Rh(111) slab with a single Zr-for-Rh substitution at 2.2 Å depth
functional: rev-vdW-DF2
remark: this method missed its lab check on pure metals
substitution energy (Zr taken from solid Zr, Rh returned to solid Rh): -2.69 eV
segregation energy (from the like site 4.3 Å deep, negative if this site is favored): -0.57 eV